tetragonal potassium silver carbide KAgC2 (P42/mmc, #131) by PBEsol -> mean atomic volume 24.4 Å³ per atom
tetragonal intermetallic CaNb2Ru3 (P4/mmm, #123), W substituting for Nb, 1 in every 8 substituted by PBEsol -> DOS within ~0.4 eV of E_F 0.824 states/eV per atom
CoSeBr (C2/m), sheet, 4 layers by HISS -> ionization energy 6.62 eV
monoclinic Ni1 O3 Si1 (001) (C2/c, #15), 9.7 Å thick by BEEF-vdW -> net magnetic moment μ 0.40 Bohr magnetons per atom
tetragonal rubidium potassium niobium oxide RbK2NbO4 (I-42m, #121) by PBEsol (remark: doubtful) -> orientationally averaged effective hole mass (harmonic average) 3.727 m₀
tetragonal intermetallic Ta8Cr (110) (I4/mmm, #139), 20.6 Å thick by r2SCAN+rVV10 -> calculated VBM–CBM gap 0.00 eV
hexagonal intermetallic AgIn3 (11-20) (P-6m2, #187), 8.1 Å thick by r2SCAN (remark: doubtful: the cells may differ in a second way, such as a distortion that only some of them made, so their differences needn't come from the stated change) -> workfunction 4.04 eV
monoclinic Ge1 O8 Sn3 (Cm, #8), neutral Ge self-interstitial, 36 atoms/cell by r2SCAN (remark: doubtful: the moment doesn't fit the electron count, so bands are partly filled on this k-mesh) -> total spin moment per cell 0.741 Bohr magnetons, max. atomic spin moment m_s 0.161 Bohr magnetons